Co₅IrMoTa (#38), +1% isotropic strain within the (001) plane; SevenNet-0 (machine-learned potential); atomic volume 12.4 Å³ per atom
W2MoS6 (P3m1); rVV10; directionally averaged hole effective mass (harmonic mean) 0.713 m0